DFT results

## step CH3NH* → CH3* + NH* on the (001) surface of η2-CuAl (b < c < a) with Al/Cu termination
rev-vdW-DF2 results
length of the breaking C-N bond in the transition state: 2.26 Å
modulus of the imaginary harmonic frequency of the transition structure on a rigid slab: 476 cm-1
net atomic Bader charges summed over the adsorbate in the transition state: -1.37 e
zero-point vibrational energy correction to the forward reaction barrier: -0.17 eV

## elementary step CH2NH2* → CH2* + NH2* on the Al-terminated D0₂₃-ZrAl3(110) slab
rev-vdW-DF2 results
length of the breaking C-N bond in the transition state: 2.50 Å
modulus of the imaginary harmonic frequency of the transition structure on a rigid slab: 296 cm-1
net atomic Bader charges summed over the adsorbate in the transition state: -1.38 e
zero-point vibrational energy correction to the forward reaction barrier: -0.19 eV